DFT results

monoclinic Ge$_{2}$Se$_{3}$S (Cm) / PBE+D3(BJ) / mean separation ⟨d⟩ between selenium and its 2 closest neighbors: 2.389 Å / mean separation ⟨d⟩ between sulfur and its 2 closest neighbors: 2.257 Å